Compound & Space group & Functional & Energy of mixing ΔE$_{mix}$ (reference states: HfTiV$_{2}$Ge$_{2}$ and HfTaV$_{2}$Ge$_{2}$, both in space group Cmcm) [meV/atom] \\
\hline
Hf$_{2}$TaTiV$_{4}$Ge$_{4}$ & Amm2 & DFT-PBEsol & -8.411 \\